compound, space group, case, functional, remark, result
S substituting for one Al atom at a depth of 2.7 Å in Al-terminated γ-TiAl(110), -, hkl relative to the axes of the 4-atom unit cell, RPBE on rescaled rev-vdW-DF2 geometries, the same calculation in rev-vdW-DF2 missed its lab check on pure metals, "substitutional formation energy E_f (μ_S from gaseous H2S minus H2, μ_Al from bulk solid Al) 1.00 eV; segregation energy relative to the equivalent site 5.5 Å below the surface (negative if this site is favored) 0.10 eV"
NO adsorption complex on clean Mo(110), -, "molecular adsorbate, areal density 0.89 nm⁻²", r2SCAN+rVV10, -, "shortest interfacial O-Mo bond, adsorbate O to substrate Mo 2.05 Å; shortest interfacial N-Mo bond, adsorbate N to substrate Mo 1.98 Å; largest change in N–O bond distance upon adsorption 0.308 Å"
cubic yttrium oxide, -, "Cl at the O position (Cl_O), most stable geometry for each charge state", r²SCAN, the supercell may bias an open shell's anisotropy; not checked against measurements, "(dE_f/dε_∥)_min over orientations, (001) biaxial strain, tension positive, q = -1, E_F = E_VBM -176 meV/%; biaxial strain coefficient of the defect formation energy ((001) plane, tensile positive), highest value over all orientations, charge state -1, Fermi energy at the valence-band edge -116 meV/%; minimum ∂E_form/∂ε over orientations, uniaxial tension along [110] with lateral relaxation, charge state -1, Fermi level at E_v -121 meV/%; formation energy change per unit tensile strain under [110] uniaxial stress, highest value over orientations, q = -1, E_F at the valence band maximum -20 meV/%"
diamond cubic silicon, Fd-3m, "H–S complex (H_i–S_Si), spin-polarized, total moment 0 μB at charge state +1 and 1 μB at charge state 0", DD-r2SCAN, depends on the cell's size; such values missed their lab check, "reorganisation energy λ for q = +1, starting at the q = 0 equilibrium geometry 0.04 eV; S_HR in charge state +1, from the geometry of charge state 0 1.2; energy of the effective phonon mode at charge +1, 1D configuration coordinate for the +1/0 transition 29 meV; reorganisation energy λ for q = 0, starting at the q = +1 equilibrium geometry 0.03 eV; S_HR in charge state 0, from the geometry of charge state +1 1.1; energy of the effective phonon mode at charge 0, 1D configuration coordinate for the +1/0 transition 27 meV"